DFT results

a-InGaZnO4 obtained at a quenching rate of 270 K ps⁻¹, In atom (with a share of the trapped electrons; neighbours O at 2.10, 2.16 and 2.25 Å; nearest metal In at 2.81 Å; 2.71 Å from the defect) at interstitial H (charge -1; as a hydroxyl; nearest metals Zn at 2.4 Å, Zn at 2.5 Å, In at 2.7 Å, In at 2.8 Å and Ga at 3.2 Å)
functional: DFT-r2SCAN
remark: a learned potential made the glass; metals trap two of the electrons, and in HSE06 such forms are almost never as stable as charge +1
increase in s-electron count within the atomic sphere relative to the same atom without the defect: 0.21